First-principles data

1. K2AuI5 (C2/m): GGA-PBEsol (remark: doubtful) mh* (harmonic average over directions) 0.169 m0
2. Ca6SnSiNF (F-43m, no. 216): BEEF-vdW (remark: doubtful: the gap is so narrow that the bands may be inverted) mh* (harmonic average over directions) 0.078 m0
3. Na5AuBr2Cl2 (C2/m, no. 12): GGA-PBEsol mh* (harmonic average over directions) 1.234 m0, Na5AuCl4–Na5AuBr4 mixing energy (C2/m endmembers as reference) 3.008 meV atom⁻¹
4. NaSbSe2 (C2/m, no. 12): GGA-PBEsol (remark: doubtful) mh* (harmonic average over directions) 0.594 m0
5. InAlGa3BP6 (Cm): r²SCAN mh* (harmonic average over directions) 0.259 m0, InGa4BP6–InAl4BP6 mixing energy (Cm endmembers as reference) -0.680 meV atom⁻¹
6. Sn3Pt2S10 (C2/m, no. 12), 2D form, thickness 1 layer: DFT-LDA mh* (harmonic average over directions) 0.555 m0
7. NiCl2 (P63mc), sheet, 1 layer: rVV10 mh* (harmonic average over directions) 0.885 m0, maximum atom-resolved spin moment 1.490 Bohr magnetons
8. InRhBr6 (C2, no. 5): HSE06+D3 (remark: doubtful) mh* (harmonic average over directions) 2.109 m0
9. ZnCd3Hg2S6 (P1, no. 1): GGA-PBEsol mh* (harmonic average over directions) 0.228 m0, G_VRH 18.85 GPa, aggregate Young's modulus Y (VRH) 51.43 GPa, frequency of the highest optical mode at Γ in the computed cell 307.2 cm^-1, Cd2HgS3–Zn2HgS3 mixing energy (Cmc21 endmembers as reference) 3.746 meV atom⁻¹, Poisson's ratio νH in the Hill approximation 0.364
10. K2PdCdHgCl8 (Cm, no. 8): GGA-PBEsol mh* (harmonic average over directions) 2.741 m0
11. BaSn2Te3 (Pmc21): r²SCAN+SOC mh* (harmonic average over directions) 0.717 m0
12. BaSeS (Cc): DFT-LDA (remark: doubtful) mh* (harmonic average over directions) 1.287 m0